With PBEsol, we obtain for a neutral Y vacancy in YSc4N5 (space group I4/m) (40-atom cell) an avg. 1NN radial relaxation around the defect (+ outward, − inward) of 0.091 Å and a maximum atomic displacement in the host lattice of 0.110 Å.
Calculations on YBiCl6 (space group P4/mmm) with PBE yield a computed bandgap energy of 2.52 eV.
With MACE-MPA-0 (machine-learned potential), we obtain for yttrium scandium nitride (YSc2N3) (space group P4/mmm) a second-order elastic constant C44 of 156.5 GPa and a ν_VRH of 0.188.
With SevenNet-0 (machine-learned potential), we obtain for the (010) surface plane of AlBN2 (space group Cm) (4.1-Å-thick slab) a γ_surf of 1.82 J/m².
With PBE, we obtain for the (100) surface plane of niobium tungsten silicide (NbWSi4) (space group C2/m) (16.1-Å-thick slab) a vacuum work function of 4.29 eV.
Calculations on a (110)-oriented film of Cr-Co compound CrCo (film thickness ~9 Å, {100}-oriented with respect to the parent cubic axes, Nb in place of the outermost Cr) with PBE yield a magnetic moment per atom of 0.00 Bohr magnetons per atom.
With vdW-DF, we obtain for a P atom occupying a Se lattice site (PSe) (site 4 of 5) in Zr2Sn2S3Se5 (space group P1) (on 1 of 10 sublattice sites) (remark: doubtful: it includes the strain energy of another functional's geometry) a ΔE_sub of 1.80 eV.
Calculations on the Mn-Fe-Co-Ni compound Mn4Fe8Co3Ni (space group I4mm) with SevenNet-l3i5 (machine-learned potential) (remark: doubtful: it relaxed to a cell whose proportions differ from the given one's by over 8%) yield a max. Γ phonon freq. (computed cell) of 340.9 cm⁻¹ and an E_mix (ref. MnFe2Co and MnFe2Ni, both P4mm) of 0.616 meV/atom.
Calculations on Bi2Sb2S3Se3 (space group Cm) with HSE06@PBE yield a computed largest E_g near the Fermi energy of 0.693 eV and a computed occupied-unoccupied gap of 0.693 eV.
With SevenNet-0+D3(BJ) (machine-learned potential), we obtain for BaSrTi2O6 (space group R3m) (remark: doubtful: the cell and its end members may not have kept one structure) an E_mix (ref. BaTiO3 and SrTiO3, both R3m) of 9.521 meV/atom.
With PBE, we obtain for tantalum molybdenum nitride (TaMoN2) (space group P-3m1) a lowest q = 0 optical phonon frequency ν_opt (minus sign if imaginary) of 162.3 cm⁻¹.
With PBE, we obtain for the (10-10) surface plane of NiAs-type RhBi (10.9-Å-thick slab) an average nearest-neighbor distance ⟨d_NN⟩ of 2.734 Å, an extent of the slab's atomic coordinates along the surface normal of 9.436 Å and a min. internuclear distance of 2.690 Å.
With PET-OMat-S (machine-learned potential), we obtain for Nb substituting for Sn in cubic BaSnO3 (space group Pm-3m) (1 in 8) a ΔE_sub of -3.86 eV.
Calculations on LiBC (space group P63/mmc) with PBEsol yield a computed minimum direct band gap of 1.321 eV.
As measured, undoped MoSe2 (P63/mmc) has a band gap of 1.1 eV (indirect). Calculations on a neutral Mo vacancy (VMo) in 2H-MoSe2 (space group P6_3/mmc) (24-atom simulation cell) with rev-vdW-DF2 yield a computed largest E_g near the Fermi energy of 0.218 eV and a computed occupied-unoccupied gap of 0.000 eV.
With PBE+D3(BJ), we obtain for Pt4S3Se4Te (space group Pm) an average spacing between adjacent layers of 9.606 Å.
Calculations on the (001) surface plane of Ag-In compound Ag2In5 (space group C2/m) (21.3-Å-thick slab) with r²SCAN yield a D(E) averaged from about 0.2 eV below to about 0.2 eV above E_F of 0.399 states/eV per atom.
Calculations on Ge5SSe2Te2 (space group Cm) with LDA (remark: doubtful: it includes the strain energy of another functional's geometry) yield a ΔH_f of -0.17 eV atom⁻¹.
Calculations on a neutral P interstitial in Ga4PSb3 (space group Amm2) (32-atom cell, from the pure elements) with SevenNet-l3i5 (machine-learned potential) yield an energy of formation of 1.18 eV.
With rVV10, we obtain for a neutral S vacancy (VS) (site 2 of 2) in NiPS3 (space group C2/m) (30-atom simulation cell) a maximum atomic displacement in the host lattice of 0.329 Å.
Calculations on the (100) surface plane of Re-Ni-Ga-Al compound Re2Ni4GaAl (space group C2/m) (7.1-Å-thick slab) with PET-OMat-S (machine-learned potential) yield a γ_surf of 2.20 J/m².
Calculations on Si on a lattice site (SiC) in diamond (C) (on 1 of 54 sublattice sites) with PBE yield a lattice constant a of 3.609 Å, an average distance from the dopant site to its 4 nearest neighbors of 1.732 Å and a relative change in volume per atom of 3.033 %.
Calculations on a Hf atom occupying a Nb lattice site (Hf_Nb) in vanadium tantalum niobium carbide (VTaNbC3) (space group P3m1) (on 1 of 4 sublattice sites) with r²SCAN (remark: doubtful: the cells may differ in a second way, such as a distortion that only some of them made, so their differences needn't come from the stated change) yield a D(E) averaged from about 0.4 eV below to about 0.4 eV above E_F of 0.349 states/eV per atom.
With rev-vdW-DF2, we obtain for platinum palladium sulfide (PtPdS4) (space group P2/m) a D(E) averaged from about 0.4 eV below to about 0.4 eV above E_F of 0.253 states/eV per atom.